DFT results

According to PBEsol, a neutral vanadium vacancy (5-fold site) in V₄C₃ (No. 65) (supercell of 28 atoms, under vanadium-rich conditions) has an energy of formation of 5.19 eV. According to rev-vdW-DF2, a film with its surfaces parallel to the (110) planes of HfTiNbSn (roughly 12 Å in thickness, outermost Sn sites occupied by Pb) has a D(E) averaged from about 0.2 eV below to about 0.2 eV above E_F of 0.979 states/eV per atom.